First-principles data

Crystal  System  Theory  Remark  Result
NH2/OH/NH-terminated amorphous Si2N2O (1.7, 3.4 and 3.4 groups/nm², respectively)  reaction O-H* + Hf(MeCp)2Me(OMe) → O-Hf(MeCp)2Me* + MeOH (Hf(MeCp)2Me(OMe) = methoxo(methyl)bis(methylcyclopentadienyl)hafnium), 1.18 nm² periodic slab model  r²SCAN+rVV10  one patch of a glass that a learned potential made; the slab has a lower form  Bader charge of the reacting H atom at the transition state 0.65 e; Bader charge of the reacting Hf atom at the transition state 2.27 e
β-Si3N4(0001) with 6.0 OH and 6.0 NH per nm²  reaction O-[C4H12NSi]* + MoCl5 → O-MoCl4* + [C4H12NSi]Cl at a full inhibitor layer of bis(dimethylamino)dimethylsilane (bound by SiMe2(NMe2)2 + H* → SiC4H12N* + C2H7N; 2.0 per nm²), 1.50 nm² cell, gas at 10 Pa  transition-state theory on rev-vdW-DF2//r²SCAN+rVV10  not checked against measurements; an unconfirmed saddle; the separated products may be too high; the slab has a lower form; with estimated vibrations  log10 of the net rate per site in s⁻¹, ignoring competing reactions (250 °C) -31.0; log10 of the net rate per site in s⁻¹, ignoring competing reactions (400 °C) -24.2; log10 of the net rate per site in s⁻¹, ignoring competing reactions (550 °C) -19.9
bare Cu(111)  reaction [C5H7N2]* + Ru(tmm)(CO)3 → [C5H7N2]Ru(tmm)(CO)2* + CO (Ru(tmm)(CO)3 = tricarbonyl(trimethylenemethane)ruthenium) at a full inhibitor layer of 1,3-dimethylimidazol-2-ylidene (bound by IMe → C5H7N2* + ½ H2; 3.4 per nm²), less one molecule per cell,, 1.48 nm² cell, gas at 10 Pa  transition-state theory on rev-vdW-DF2//r²SCAN+rVV10  not checked against measurements; from a constrained structure, not a true saddle; with estimated vibrations  log10 of the rate constant of the reaction from the adsorbed state in s⁻¹ (250 °C) -18.8
a-Al2O3 at 7.2 OH nm⁻² with surface-bound O-Co(C5H5)* from the CoCp2 + O-H* ligand-exchange step with cyclopentadiene elimination  reaction Co(C5H5)* + H2 → CoH* + CpH, 1.11 nm² periodic slab model  HSE06-D3(BJ)//r²SCAN+rVV10  not checked against measurements; a spin crossing wasn't calculated; its electronic state is in doubt; one patch of a glass that a learned potential made; the precursor's own reaction is doubtful; the reference surface isn't in its lowest form; the reference surface relaxed to a lower form; the slab has a lower form; the surface rearranged as it relaxed  transition-state energy (relative to the separated reactants) 1.32 eV
bare Ru(0001)  reaction [C4H6O2]H* + RuO4 → [C4H6O2]ORuO2(OH)* at a full inhibitor layer of butanoic acid (bound by nPrCOOH → C4H7O2* + ½ H2; 6.3 per nm²), less one molecule per cell,, 1.57 nm² cell  r²SCAN+rVV10  not checked against measurements; an unconfirmed saddle; the adsorbed precursor is ionized, so this holds only at about one per cell  activation barrier (from the adsorbed state) 1.58 eV
amorphous MoO3 with 4.1 OH per nm² (a model of molybdenum's native oxide)  H2 adsorbed on a full inhibitor layer of butanethiol (bound by BuSH + OH* → C4H9S* + H2O; 4.1 per nm²), 1.46 nm² cell, gas at 10 Pa  transition-state theory on rev-vdW-DF2//r²SCAN+rVV10  r2SCAN+rVV10 missed its lab check on layers' densities and losses; one patch of a glass that a learned potential made  log10 of the equilibrium fractional coverage by the intact molecule, ignoring reactions (250 °C) -7.8
(2×1)-reconstructed Si(100) with each dimer capped by one OH and one H (OH groups all on the same side of the row)  reaction Si-H* + Hf(NEtMe)4 → Si-Hf(NEtMe)3* + HNEtMe (Hf(NEtMe)4 = tetrakis(ethylmethylamido)hafnium), 1.18 nm² periodic slab model  optB88-vdW//r²SCAN+rVV10  r2SCAN+rVV10 missed its lab check on barriers; crowded by its periodic images  activation barrier (from the adsorbed state) 1.07 eV; transition-state energy (relative to the separated reactants) -0.43 eV
amorphous SiO2 with 4.1×10¹⁴ OH/cm²  reaction [C7H5O2]* + Ru(EtCp)2 → EtCp* + [C7H5O2]Ru(EtCp) (Ru(EtCp)2 = bis(ethylcyclopentadienyl)ruthenium) at a full inhibitor layer of benzoic acid (bound by PhCOOH + OH* → C7H5O2* + H2O; 3.4 per nm²), 1.45 nm² supercell, gas pressure 10 Pa  transition-state theory on r²SCAN+rVV10  not checked against measurements; from a constrained structure, not a true saddle; one patch of a glass that a learned potential made; the slab has a lower form; with estimated vibrations  log10 of the rate constant of the reaction from the adsorbed state in s⁻¹ (250 °C) -41.4; log10 of the reaction probability per collision (250 °C) -52.8
OH-covered wurtzite CoO(0001) (5.7 bridging OH/nm²) as a model for the native oxide on Co  reaction C6H11O* + H2 → C6H12O + H* at a full inhibitor layer of 3-hexyne (bound by hexyne + H* → C6H11*; 2.8 per nm²), 1.40 nm² supercell, gas pressure 10 Pa  transition-state theory on HSE06-D3(BJ)//r²SCAN+rVV10  r2SCAN+rVV10 missed its lab check on layers' densities and losses  log10 of the net rate per site in s⁻¹, ignoring competing reactions (150 °C) -13.1; log10 of the net rate per site in s⁻¹, ignoring competing reactions (250 °C) -8.9; log10 of the net rate per site in s⁻¹, ignoring competing reactions (350 °C) -6.1; log10 of the net rate per site in s⁻¹, ignoring competing reactions (450 °C) -4.4
Mo(110) surface covered by half a monolayer of oxygen on triply coordinated sites in a (2×1) pattern  MoF6 adsorbed, 1.12 nm² periodic slab model  r²SCAN+rVV10  includes a rearrangement of the surface  change in the cell's dipole moment on adsorption (positive if its positive end points outward) -0.54 e Å; change in work function on adsorption 0.87 eV; zero-point correction to the adsorption energy -0.02 eV; harmonic entropy of adsorption (250 °C, 1 bar) -156 J/(mol K)
amorphous HfO2 with 6.7 OH per nm²  reaction [C2H2N3]* + HfCp(NMe2)3 → NMe2* + [C2H2N3]Hf(C5H5)(NMe2)2* (HfCp(NMe2)3 = (cyclopentadienyl)tris(dimethylamido)hafnium) at a full inhibitor layer of 1,2,4-triazole (bound by triazole + OH* → C2H2N3* + H2O; 4.2 per nm²), less one molecule per cell,, 1.19 nm² cell  rev-vdW-DF2//r²SCAN+rVV10  not checked against measurements; one patch of a glass that a learned potential made  reaction energy (from the separated reactants to the adsorbed products) -0.52 eV
clean (110) surface of tungsten  reaction SiH2I2 → SiH2I* + I* at a full inhibitor layer of butanethiol (bound by BuSH → C4H9S* + ½ H2; 6.1 per nm²), 1.48 nm² periodic slab model  optB88-vdW//r²SCAN+rVV10  not checked against measurements; other bonds change too; the inhibitors move aside, over an unknown barrier  reaction energy (from the separated reactants to the adsorbed products) 0.30 eV
bare (100) face of TiN  reaction Co(CO)3(NO) → Co(CO)3* + NO* at a full inhibitor layer of butanethiol (bound by BuSH → C4H9S* + ½ H2; 5.6 per nm²), 1.78 nm² periodic slab model  optB88-vdW//r²SCAN+rVV10  not checked against measurements; other bonds change too; the inhibitors move aside, over an unknown barrier; the reference layer relaxed to a lower form  reaction energy (from the separated reactants to the adsorbed products) 2.07 eV
bare Co(0001)  (1,3-cyclohexadiene)(p-cymene)ruthenium adsorbed, 1.47 nm² cell  r²SCAN+rVV10  a lower, reacted state exists  shortest distance from the molecule's C to the surface's Co 2.21 Å; elongation of the molecule's most stretched C-H bond on adsorption 6 %; net Bader charge of the adsorbed molecule -0.12 e
bare cubic-phase TaN(100) with a distortion  reaction Ru(EtCp)2 → C14H17Ru* + H* (by C-H scission, on the surface's metal atoms; Ru(EtCp)2 = bis(ethylcyclopentadienyl)ruthenium), 1.54 nm² supercell, gas pressure 10 Pa  transition-state theory on rev-vdW-DF2//r²SCAN+rVV10  this method missed its lab check on sticking probabilities; a higher saddle may lie on the way; a structure isn't fully relaxed; its electronic state is in doubt; the ideal slab's distortion is peculiar to this cell; with estimated vibrations  log10 of the rate constant of the reaction from the adsorbed state in s⁻¹ (250 °C) 2.4
Cu2O(100) with 5.6 bridging OH per nm² (a model of copper's native oxide), carrying the product of O-H* + Ru(EtCp)(NC4H4) → O-Ru(EtCp)* + pyrrole  reaction Ru(EtCp)* + H2 → RuH(EtCp)* + H* (with that H on an atom that held the fragment), 1.43 nm² supercell, gas pressure 10 Pa  transition-state theory on r²SCAN+rVV10  not checked against measurements; a lower path may exist; the precursor's own reaction is doubtful; with estimated vibrations  log10 of the prefactor of the reaction from the adsorbed state in s⁻¹ (250 °C) 11.0; log10 of the rate constant of the reaction from the adsorbed state in s⁻¹ (250 °C) 1.8